Calculated properties

Task: estimate the transition-state theory on HSE06-D3(BJ)//r2SCAN+rVV10 result for the etch step (*O)SiF2(CH3) + HCl(g) → *OH + SiClF2(CH3)(g) (HCl breaking the last Si-O back bond) on (101)-oriented α-cristobalite SiO2 with 4.9 single surface silanol groups per square nanometer (cell area 1.63 nm²) (remark: r2SCAN+rVV10 missed its lab check on barriers).
Answer: log10(r/s⁻¹) for barrier crossing per vacant site from the gas at 1 Torr and 25 °C -15.2, log10(r/s⁻¹) for barrier crossing per vacant site from the gas at 1 Torr and 250 °C -7.9, log10(r/s⁻¹) for barrier crossing per vacant site from the gas at 1 Torr and 600 °C -3.9, log10 of the elementary-step rate constant in s⁻¹ from the adsorbed state at T = 25 °C -11.0, log10 of the elementary-step rate constant in s⁻¹ from the adsorbed state at T = 250 °C -1.3 and log10 of the elementary-step rate constant in s⁻¹ from the adsorbed state at T = 600 °C 3.8